Simulation summary

According to PET-OMat-S (machine-learned potential), Cu3Ni3Sn2 [Fmmm, no. 69] (-3% biaxial strain in the (100) plane) has a lowest zone-centre optic mode frequency (negative when imaginary) of 73.84 1/cm. According to PET-MAD-S 1.6 (machine-learned potential), In3GaP3As [Pm] (at 2 GPa) has a lowest zone-centre optic mode frequency (negative when imaginary) of 56.41 1/cm. At the r2SCAN level, AuAlS2 [P2/c, no. 13] (+0.75% uniaxial strain along [001]) (remark: without LO-TO splitting) shows a highest phonon wavenumber at q = 0 (without LO–TO splitting) of 437 1/cm. At the LDA level, spinel dimagnesium silicate shows a theoretical band gap of 5.1 eV. Experimentally, Mg2SiO4 (forsterite, Pnma) has an optical gap of 7.5 eV (single crystal, onset of absorption, possibly excitonic, band gap may be higher, optical transmission). At the LDA level, KCsLiVTe4 [I-4] shows a formation energy from the elements of -0.6 eV per atom. At the LDA level, KNaZn2As2 [P-3m1, no. 164] shows a theoretical band gap of 0.3 eV. At the HISS level, Rb2In2PbSn [P4mm, no. 99] shows a second-order elastic constant C44 of 5.64 GPa, a ν (Hill average) of 0.289, a longitudinal wave velocity of the polycrystalline aggregate of 2.316 km s⁻¹, an isotropic aggregate V_S of 1.261 km s⁻¹ and a θ_D^el of 126.2 K. According to r2SCAN, copper aluminum selenide (CuAlSe2) [P42/m, no. 84] has a lowest zone-centre optic mode frequency (negative when imaginary) of 48.62 1/cm.